Calculated properties

1. GeSi3Ti4 (Pmmm): DFT (r2SCAN) (remark: doubtful: it includes the strain energy of another functional's geometry) ΔE relative to the Fmmm configuration -2.816 meV/atom
2. GaInPSb (P3m1), +2% biaxial strain in the (0001) plane: DFT (PBE) cell length a 4.359 Å, c-axis length 7.105 Å, calculated density 4.791 g/cc, avg. NN distance rNN 2.614 Å, distance from antimony to the closest atom in its first coordination shell 2.702 Å, largest Sb–ligand distance in the first coordination shell 2.785 Å